## Ge(100)-(2×1):H (one H per dimer atom) with 18.8 O per nm² adsorbed, reaction 1/2 O2(g) → O(surface), simulation cell with a 1.28 nm² cross-section parallel to the surface
HSE06//r²SCAN+rVV10 results
remark: r2SCAN+rVV10 missed its lab check on metals; a rebuilt layer, which a real surface needn't reach
coverage-averaged reaction energy, 0 → this coverage: -2.58 eV
average reaction energy from 12.5 per nm² to this coverage: -2.49 eV

## 4H-SiC(000-1), with one H on each top C atom, after adsorbing 12.2 O per nm², reaction 1/2 O2(g) → O(surface), 0.98 nm² cell
r²SCAN+rVV10 results
remark: this method missed its lab check on metals; a rebuilt layer, which a real surface needn't reach; on the hexagonally stacked one of this polytype's two terraces
coverage-averaged reaction energy, 0 → this coverage: -3.25 eV
average reaction energy from 6.1 per nm² to this coverage: -4.11 eV

## initially bare Ru(10-10), after adsorbing 1.1 F per nm², reaction F(g) → F(surface), 0.92 nm² cell
RPBE//r²SCAN+rVV10 results
remark: r2SCAN+rVV10 missed its lab check; r2SCAN+rVV10's magnetism here may be an artefact
coverage-averaged reaction energy, 0 → this coverage: -4.05 eV

## bare Rh(111) following chlorine adsorption, 12.1 × 10¹⁴ cm⁻² Cl added, reaction Cl(g) → Cl(surface), simulation cell with a 0.75 nm² cross-section parallel to the surface
rev-vdW-DF2//r²SCAN+rVV10 results
remark: r2SCAN+rVV10 missed its lab check; a rebuilt layer, which a real surface needn't reach; r2SCAN+rVV10's magnetism here may be an artefact
coverage-averaged reaction energy, 0 → this coverage: -2.81 eV

## initially bare GaN(10-10) after substitution of 1.0 N per nm², each by 3 Br, reaction N(surface) + 3/2 Br2(g) → 3 Br(surface) + 1/2 N2(g), simulation cell with a 0.99 nm² cross-section parallel to the surface
RPBE//r²SCAN+rVV10 results
remark: not checked against measurements
coverage-averaged reaction energy, 0 → this coverage: -4.08 eV

## F-saturated Si(111) (one F bonded to each top Si atom) after 3.5 F per nm² has been adsorbed, reaction 1/2 F2(g) → F(surface), simulation cell with a 1.15 nm² cross-section parallel to the surface
HSE06//r²SCAN+rVV10 results
remark: r2SCAN+rVV10 missed its lab check on metals; a rebuilt layer, which a real surface needn't reach
coverage-averaged reaction energy, 0 → this coverage: -3.65 eV
average reaction energy from 1.7 per nm² to this coverage: -4.13 eV

## bare W(110) following bromine adsorption, 14.2 × 10¹⁴ cm⁻² Br added, reaction Br(g) → Br(surface), simulation cell with a 0.85 nm² cross-section parallel to the surface
r²SCAN+rVV10 results
remark: this method missed its lab check; a rebuilt layer, which a real surface needn't reach
coverage-averaged reaction energy, 0 → this coverage: -2.83 eV

## rearranged form of bare C54-TiSi2(001), after adsorbing 11.5 O per nm², reaction H2O(g) → O(surface) + H2(g), 1.57 nm² cell
r²SCAN+rVV10 results
remark: not checked against measurements; a rebuilt layer, which a real surface needn't reach; r2SCAN+rVV10's magnetism here may be an artefact
coverage-averaged reaction energy, 0 → this coverage: -1.73 eV

## bare Au(111) following chlorine adsorption, 1.1 × 10¹⁴ cm⁻² Cl added, reaction Cl(g) → Cl(surface), simulation cell with a 0.87 nm² cross-section parallel to the surface
rev-vdW-DF2//r²SCAN+rVV10 results
remark: r2SCAN+rVV10 missed its lab check
coverage-averaged reaction energy, 0 → this coverage: -2.46 eV

## TiO2-terminated (001) face of tetragonal SrTiO3, bare to begin with, after each of 0.8 O per nm² is replaced by 2 Br, reaction O(surface) + Br2(g) → 2 Br(surface) + 1/2 O2(g), simulation cell with a 1.21 nm² cross-section parallel to the surface
HSE06//r²SCAN+rVV10 results
remark: not checked against measurements
coverage-averaged reaction energy, 0 → this coverage: -0.49 eV

## bare Ir(100) following oxygen adsorption, 0.9 × 10¹⁴ cm⁻² O added, reaction O(g) → O(surface), simulation cell with a 1.18 nm² cross-section parallel to the surface
r²SCAN+rVV10 results
remark: this method missed its lab check
coverage-averaged reaction energy, 0 → this coverage: -4.96 eV

## hydroxylated α-Al2O3(1-102), with 4.1 terminal OH and 4.1 bridging OH per nm², after adsorbing 1.6 HF per nm², reaction HF(g) → HF(surface, split or whole), simulation cell with a 1.22 nm² cross-section parallel to the surface
rev-vdW-DF2//r²SCAN+rVV10 results
remark: not checked against measurements; the starting surface has a lower form
coverage-averaged reaction energy, 0 → this coverage: -2.33 eV
average reaction energy from 0.8 per nm² to this coverage: -2.32 eV